Calculated properties

crystal; functional; remark; reaction energy E_rxn, non-interacting separate adsorbates [eV]
CH2C(C)CCHCHC(ads) → CCHCHC(ads) + CH2CC(ads) on Ru(0001); optB88-vdW//rev-vdW-DF2; not checked against measurements; -0.29